tetragonal AlScCuAgS4 (I-4, tetragonal); DFT-HSE06 (remark: doubtful: it includes the strain energy of another functional's geometry); energy of mixing from AgCuAl2S4 and AgCuSc2S4 in the I-42m structure: -4.176 meV/atom